DFT results

Formula; Space group; Case; Functional; Remark; Result
AlGe2O5(OH); Pnma; gap: G0W0, wavelength: 589, thickness: 500; r2SCAN with independent particles and G0W0's gap; -; "spread of the absorption onset energy E_onset between polarisations 1.01 eV; α(589 nm) 0.00 per μm; photovoltaic efficiency limit for an absorber thickness of 500 nm 0.0 %; electronic contribution to the relative permittivity at the independent-particle level 3.19; Abbe number (ν_d) 75.6"
Ca2GeSiN4; I-4; -; G0W0 with the Bethe-Salpeter equation (from r2SCAN); -; "calculated optical gap E_opt from G_0W_0 plus the Bethe-Salpeter equation 5.16 eV; energy of the lowest-lying direct excitonic state at the G₀W₀+BSE level 5.16 eV; calculated exciton binding energy included in the optical gap 0.24 eV"
Te2Cl; Pnma; -; r2SCAN+rVV10, quasi-harmonic to first order; -; "average linear CTE at 300 K (r2SCAN) 22.4 ppm/°C; r2SCAN-calculated mean Grüneisen constant at 300 K 1.06; constant-volume thermal pressure coefficient at 300 K from the r2SCAN functional 1.37 MPa/K"
SrNpF5; Cc; -; r2SCAN meta-GGA; the magnetic order is undecided; magnetic moment per atom 0.57 μ_B/atom
MnTi3N4; P4/mmm; -; r2SCAN meta-GGA; -; "maximum on-site magnetic moment 3.43 μ_B; magnetization 0.00 T; absolute DOS spin polarization at E_F 0.0 %; E(lowest non-FM order) − E(FM) -117 meV per magnetic atom"
CsTaI6; R-3m; -; r2SCAN+rVV10; -; "mass density 4.70 g/cm^3; formation energy ΔE_cp relative to the most competing phases 88 meV per atom; cohesive energy 3.02 eV atom⁻¹"
NaLa3ZnO6; R-3c; -; r2SCANh; -; average volume per atom 13.8 Å³ per atom
La2BeNiO6; Fm-3m; -; r2SCAN meta-GGA; -; magnetic moment per atom 0.00 μ_B/atom
La12Ni2Sn3; I4/mmm; -; r2SCAN meta-GGA; -; "maximum on-site magnetic moment 0.12 μ_B; magnetization 0.06 T; absolute DOS spin polarization at E_F 18 %; E(lowest non-FM order) − E(FM) 3 meV per magnetic atom"
Th6Pb2C; I4/mmm; -; r2SCAN+rVV10; the magnetic order is undecided; "maximum on-site magnetic moment 0.06 μ_B; magnetization 0.06 T; absolute DOS spin polarization at E_F 19 %; E(lowest non-FM order) − E(FM) 2.7 meV per magnetic atom"
Sr2LuTaN4; P2/m; -; HSE06 hybrid DFT; -; magnetic moment per atom 0.00 μ_B/atom
LiTi; Pm-3m; spin-unpolarized; DFT (PBE); -; average volume per atom 16.0 Å³ per atom